(0 0 1) Hf₂ZnC surface (Cmcm, #63), 4.5 Å film by vdW-DF3-opt1 -> WF 3.74 eV
(0001) Sc₂Ni₆Si surface (P3̄m1, #164), 15.9 Å film by DFT-PBEsol -> WF 4.72 eV